According to ωB97X-D3(BJ), the gas-phase insertion Ti(CH3)2Cp2 + SiF2 → Ti(SiF2CH3)(CH3)Cp2 has a Ti-C distance (reacting bond in the first reactant) of 2.14 Å, a Ti-C Mayer bond order (reacting bond in the first reactant) of 1.11 and a Hirshfeld charge on the Ti in the first reactant of 0.34 e.